Calculated properties

HSE gives ordered AgGa0.5Al0.5Te2 (space group I-4) a net moment of 0.00 μB per atom. r²SCAN+U predicts that O8 Sr2 Ti3 (space group C2/m) has an energy of formation of -3.39 eV per atom. HSE gives beta-tellurium trioxide a calculated least direct gap of 3.02 eV, a density of 6.32 g/cm³ and an energy above competing phases of -15 meV/atom. In experiments on TeO3 (R-3c), the density is 5.08 g/cm³ (288 to 298 K). r²SCAN predicts that Ba2 O5 Sc2 (space group Pbam) has a calculated least direct gap of 3.27 eV. r²SCAN gives B4 Fe2 Ti1 (space group Immm) (remark: the magnetic order is undecided) a net moment of 0.63 μB per atom. r²SCAN gives Au1 Li3 Tl2 (space group P4/mmm) a net moment of 0.00 μB per atom. r²SCAN's bands with HSE06's correction to the gap (with spin-orbit coupling) gives Ba1 Mg2 O3 (space group Immm) (temperature: 900, carriers: electrons, doping: 19) a calculated band gap with spin-orbit coupling of 4.71 eV. HSE06+D3 gives Bi2 O1 Te2 (space group P4/nmm) a calculated least direct gap of 0.97 eV, a density of 8.61 g/cm³ and an energy above competing phases of 117 meV/atom.